Calculated properties

Calculations on N-site B in ordered In0.125Al0.875N (space group Cm) (ordered alloy, substitution at a 2a site surrounded by 4 aluminum atoms on average 1.94 Å away, with boron and nitrogen chemical potentials of -2.55 and -0.2 eV referenced to the pure elements) with r2SCAN with HSE06 band edges (remark: not checked against measurements) yield a formation energy in the +2 charge state with the Fermi level at the valence band maximum of 5.89 eV, a formation energy in the +1 charge state with the Fermi level at the valence band maximum of 7.09 eV, a formation energy in the 0 charge state with the Fermi level at the valence band maximum of 8.98 eV, a formation energy in the -1 charge state with the Fermi level at the valence band maximum of 11.67 eV, a formation energy in the -2 charge state with the Fermi level at the valence band maximum of 15.21 eV and a ΔHf (EF = E_VBM + Eg/2) of 8.98 eV.

With r2SCAN+rVV10, we obtain for a rearranged form of amorphous HfO2 with F, after replacing 3.3 O per nm² by 2 F each (1.20 nm² cell) (remark: a rebuilt layer, which a real surface needn't reach; one patch of a glass that a learned potential made; the slab may be too thin) a broken backbonds per supercell of 5.

Calculations on a recoiling Si atom in SiC (space group P63mc) (4H polytype, on one of the polytype's inequivalent sites, bonded to 4 C, 192-atom cell at 0 K, kicked about 3° off the line of one of its bonds, towards that neighbour, 3° from pointing at a bonded neighbour, 109° from the c axis, on a line that passes 0.1 Å from the C atom 1.9 Å ahead, one trajectory after a recoil of 22.6 eV) with r2SCAN molecular dynamics yield a PKA displacement magnitude Δr(t = 3.61 fs) of 0.44 angstrom, a PKA displacement magnitude Δr(t = 5.44 fs) of 0.63 angstrom, a PKA displacement magnitude Δr(t = 7.38 fs) of 0.78 angstrom, a PKA displacement magnitude Δr(t = 11 fs) of 0.94 angstrom, a PKA displacement magnitude Δr(t = 16.68 fs) of 1.05 angstrom and a PKA displacement magnitude Δr(t = 24.84 fs) of 1.09 angstrom.

Calculations on gaseous CuCl(NCMe) (name: (acetonitrile)chlorocopper) with r2SCAN-D4//ωB97X-D3(BJ) (remark: not checked against measurements) yield an electron affinity (adiabatic) of 0.54 eV and an anion VDE of 1.45 eV.

Calculations on the reaction O-H* + SiH(NMe2)3 → O-SiH(NMe2)2* + HNMe2 (SiH(NMe2)3 = tris(dimethylamino)silane) at a full inhibitor layer of (dimethylamino)trimethylsilane (bound by SiMe3(NMe2) + H* → SiC3H9* + C2H7N; 2.8 per nm²) on a-SiO2 with an OH site density of 4.1 sites/nm² (10 Pa gas pressure, 1.45 nm² cell) with transition-state theory on optB88-vdW//r2SCAN+rVV10 (remark: not checked against measurements; a higher saddle may lie on the way; an unconfirmed saddle; one patch of a glass that a learned potential made; the slab has a lower form; with estimated vibrations) yield an Arrhenius activation energy Ea with the adsorbed state as initial state, T = 250 °C of 2.21 eV, a lg(k/s⁻¹) for the reaction starting from the adsorbed state, 250 °C of -10.4 and a decadic logarithm of the reaction probability per incident molecule at 250 °C of -21.6.

With transition-state theory on HSE06-D3(BJ)//r2SCAN+rVV10, we obtain for the ligand transfer F* + AlCl(CH3)2 → CH3* + AlFCl(CH3), which hands CH3 to a top Al atom (originally bonded to 5 F) on amorphous AlF3 (1.39 nm² cell) (remark: r2SCAN+rVV10 missed its lab check on barriers; a higher saddle may lie on the way; one site of one small amorphous model; the barrier may be largely the molecule's release from another site; the products lie above the transition state) a lg(k/s⁻¹) at 150 °C, reactant already adsorbed of -4.7, a lg(k/s⁻¹) at 250 °C, reactant already adsorbed of -1.3 and a lg(k/s⁻¹) at 350 °C, reactant already adsorbed of 0.9.

Calculations on the transition state of the gas-phase abstraction Ir(acac)(cod) + H → Ir(cyclo[CH2CH2CHCHCH2CHCHCH])(acac) + H2 (doublet path; acac: acetylacetonate, cod: 1,5-cyclooctadiene) with ωB97X-D3(BJ) yield an absolute value of the imaginary frequency of 1345 cm-1, a total Hirshfeld charge of the reactant 1 fragment of 0.04 e and a net unpaired spin population on the atoms from the first reactant of 0.53.

With ωB97M-V/SMD//B3LYP-D4, we obtain for the aqueous reaction with reactants CH3C(O)OOH and SiH(SiH3)3 and products CH3COOH and SiH(SiH3)2(OSiH3) (in pure water, 1 M undissociated molecules, continuum solvation only) (remark: checked against only a few measurements) a reaction Gibbs energy ΔrG at 25 °C of -481.3 kJ mol⁻¹ and an electronic energy of reaction of -486.6 kJ mol⁻¹.